First-principles data

Compound, Case, Method, Remark, log10[k(250 °C)/s⁻¹] for the adsorbed precursor state reacting
amorphous SiO2 with 4.1 OH per nm², "reaction O-[C4H12NSi]* + Mo(NtBu)2(NMe2)2 → O-Mo(NtBu)2(NMe2)* + [C4H12NSi]NMe2 (Mo(NtBu)2(NMe2)2 = bis(tert-butylimido)bis(dimethylamido)molybdenum) at a full inhibitor layer of bis(dimethylamino)dimethylsilane (bound by SiMe2(NMe2)2 + H* → SiC4H12N* + C2H7N; 2.1 per nm²), less one molecule per cell,, 1.45 nm² cell, gas at 10 Pa", transition-state theory on optB88-vdW//r2SCAN+rVV10, not checked against measurements; one patch of a glass that a learned potential made; the reference layer relaxed to a lower form; the slab has a lower form; with estimated vibrations, -8.2